{"formula": "CaPb2O2Br2", "sg": "C2/m", "xc": "r2SCAN+rVV10", "electron mass within layers [m_e]": 0.38, "electron density of states mass [m_e]": 0.76, "effective density of conduction states at 300 K [per cm³]": 1.7e+19, "distance to the next conduction band [eV]": 0.37, "hole mass [m_e]": 3.0, "hole mass within layers [m_e]": 4.7}
{"formula": "monoclinic Hg2Sn3S8", "sg": "C2/m, #12", "xc": "r2SCAN+rVV10", "electron mass within layers [m_e]": 0.14, "electron density of states mass [m_e]": 0.14, "effective density of conduction states at 300 K [per cm³]": 1.3e+18, "distance to the next conduction band [eV]": 0.55, "hole mass [m_e]": 0.78, "hole mass within layers [m_e]": 0.58}
{"formula": "monoclinic Mn(HSO4)2·H2O", "sg": "P2_1/c, #14", "xc": "r2SCAN+U+rVV10", "electron mass within layers [m_e]": 0.52, "electron density of states mass [m_e]": 0.52, "effective density of conduction states at 300 K [per cm³]": 9.4e+18, "distance to the next conduction band of its spin [eV]": 0.43, "hole mass [m_e]": 8.3, "hole mass within layers [m_e]": 5.5}
{"formula": "monoclinic Zn3(TeO3)2Cl2", "sg": "C2/m, #12", "xc": "r2SCAN+rVV10", "electron mass within layers [m_e]": 0.80, "electron density of states mass [m_e]": 1.3, "effective density of conduction states at 300 K [per cm³]": 3.9e+19, "distance to the next conduction band [eV]": 0.80, "hole mass [m_e]": 1.9, "hole mass within layers [m_e]": 1.4}